Simulation summary

crystal & symmetry & system & functional & remark & result \\
\hline
gas-phase dissociative electron attachment e⁻ + EtCpH → C5H5⁻ (SMILES [C]1=CC=CC1) + C2H5 & - & parent molecule: 1-ethylcyclopentadiene & PBE0-D3(BJ)//ωB97X-D3(BJ) & not checked against measurements & thermodynamic threshold energy at 0 K 3.35 eV \\
am-Al$_2$O$_3$ with a surface OH concentration of 7.2 per nm² & - & N atom (bonded to 2 C and Si; one of 2 alike) of intact adsorbed SiH(NMe2)3, adsorbed at an areal density of 0.90/nm² & PBEsol ΔSCF on r²SCAN+rVV10 geometries & not checked against measurements; one small patch, and a learned potential made the glass; the surface is metastable, as it has a lower form & ΔBE(N 1s) vs. N bonded to 2 C and Si in SiH(NMe2)3(g) 0.58 eV \\
SiHOC(CH$_3$)(CHC(CH$_3$)(O)) on the Si-terminated PtSi(011) surface (b < a < c) & - & - & RPBE//rev-vdW-DF2 & the same calculation in rev-vdW-DF2 missed its lab check & formation energy relative to CH$_4$(g), H$_2$O(g), SiH$_4$(g) and H$_2$(g) 4.97 eV \\
L21 GaPd$_2$Sc & - & DFT-r2SCAN optimised crystal structure & r²SCAN + Boltzmann transport with a constant mean free path & this method missed its lab check; the lattice has imaginary phonons at 295 K in one or more functionals & low-field Hall coefficient R$_0$ at T = 295 K 1.04 ×10⁻¹⁰ m³/C \\
Ti & P63/mmc & W migration by the vacancy mechanism, on Ti's site, paired with a vacancy of Ti & DFT (r2SCAN) & - & W magnetic moment in the lowest-energy configuration 0.0 μ_B; defect-induced volume change upon relaxation, lowest-energy state -9.1 Å3; minimum W-Ti distance in the ground state 2.80 angstrom \\
amorphous InGaZnO4 of low density (5.53 g/cm³) & - & In atom (bonded to 5 O and 1 H; to 6 O without the defect; 1.99 Å from the defect) at an O vacancy holding one H (charge -1; as H on metal; the missing O was bonded to 3 In and 1 Ga; nearest metals Ga at 2.0 Å, In at 2.2 Å, In at 2.3 Å, In at 2.7 Å and In at 3.0 Å) & DFT (r2SCAN) & not checked against measurements; a learned potential made the glass; metals trap two of the electrons, and in HSE06 such forms are almost never as stable as charge +1; without the cell's charged background, about 0.2 eV higher per unit of positive charge; with the core hole its sign may differ & initial-state In 1s core-level binding energy shift relative to the In average in the defect-free film 0.01 eV; defect-induced initial-state shift in the In 1s binding energy of the same atom 0.09 eV \\
Zr(CH3NCH2)(N(CH3)2)3 adsorbed on Si-terminated ZrSi2(021) (axes c < a < b) & - & - & rev-vdW-DF2 & this method missed its lab check & formation energy w.r.t. Zr(s) + CH$_4$(g) + NH$_3$(g) + H$_2$(g) 3.35 eV \\
MoO2Cl2 adsorbed on bare GaN(10-10) & - & coverage 1.01 per nm², intact & r²SCAN+rVV10 & partly dissociated, with a bond stretched by over 18%; at best metastable, as a reacted form is lower in r2SCAN+rVV10 & shortest Cl(adsorbate)-Ga(surface) bond length 2.27 angstrom; shortest Mo(adsorbate)-N(surface) bond length 1.95 angstrom; shortest O(adsorbate)-Ga(surface) bond length 1.91 angstrom; maximum adsorption-induced Mo–Cl bond length change 0.461 angstrom; maximum adsorption-induced Mo–O bond length change 0.129 angstrom \\
4H-SiC & P63mc & Pt on Si's site, on the hexagonal site of Si, net spin 3 μB at charge -1 and 2 μB at charge -2 & DFT (r2SCAN) & this method missed its lab check & (2-/1-) thermodynamic transition level above the valence band edge 2.32 eV; (2-/1-) thermodynamic transition level below the conduction band edge 0.29 eV \\
zinc-blende AlAs & F-43m & C on As's site, charge -1 & hybrid DFT (HSE06) & - & C–Al distance to the 4 nearest Al neighbors 2.03 angstrom; radial force constant k$_r$ between C and each of its 4 nearest Al neighbours 6.6 eV/Å² \\
antipolar o-HfO$_2$ (Pbca) containing 12.5% Gd and 6.25% Ge on a cation basis plus compensating V_O on 3.12% of the O sublattice & - & stress-free, Hf$_{26}$Gd$_4$Ge$_2$O$_{62}$ SQS supercell, one configuration & HSE06 on r²SCAN+rVV10 geometries & not checked against measurements; a more distorted form of the stress-free antipolar phase is lower; 4f levels left out & highest occupied level relative to that of the polar Pca2_1 phase, aligned at the anions 0.01 eV; ΔE$_{CBM}$ vs polar Pca21 phase (anion alignment) 0.05 eV \\
bare Cu(111) surface & - & tetrakis(tert-butoxo)hafnium adsorbed, supercell area of 1.48 nm² & transition-state theory on optB88-vdW//r²SCAN+rVV10 & not checked against measurements & activation energy for molecular desorption from the Arrhenius equation at 250 °C 1.28 eV; log10 of the first-order rate constant for molecular desorption in s⁻¹ at 150 °C 6.7; log10 of the first-order rate constant for molecular desorption in s⁻¹ at 250 °C 9.7; log10 of the first-order rate constant for molecular desorption in s⁻¹ at 350 °C 11.6; log10 of the first-order rate constant for molecular desorption in s⁻¹ at 450 °C 13.0 \\